Task: estimate the DFT (r2SCAN) result for ZrGe2N4 [R-3m].
Answer: mass per unit volume 5.68 g/cm3, energy above the lowest-energy combination of other phases 104 meV per atom and cohesive energy Ec 5.26 eV/atom

Q: What does r2SCAN+U+rVV10 give for TiSbO3(CO2) [Cm]?
A: The mass per unit volume is 3.38 g/cm3 and the energy above the lowest-energy combination of other phases is 144 meV per atom.